Calculated properties

PBE predicts that orthorhombic EuPdIn (space group #62) has a ρ_calc of 8.57 g/cm3, an energy relative to the most stable decomposition products of -36 meV atom⁻¹, a cohesive energy (E_coh) of 3.38 eV per atom and a N(EF) of 0.98 per eV per atom.
r²SCAN predicts that Ca5ZnPb3 (space group P63/mcm) has a ρ_calc of 5.51 g/cm3, an energy relative to the most stable decomposition products of 53 meV atom⁻¹, a cohesive energy (E_coh) of 2.85 eV per atom and a N(EF) of 0.73 per eV per atom.
r²SCAN predicts that cubic NbTc3 (space group #225) has a ρ_calc of 10.58 g/cm3, an energy relative to the most stable decomposition products of 189 meV atom⁻¹, a cohesive energy (E_coh) of 6.33 eV per atom and a N(EF) of 1.29 per eV per atom.
r²SCAN gives SnNb3Se3 (space group P63/m) a ρ_calc of 7.02 g/cm3, an energy relative to the most stable decomposition products of 296 meV atom⁻¹, a cohesive energy (E_coh) of 4.82 eV per atom and a N(EF) of 0.36 per eV per atom.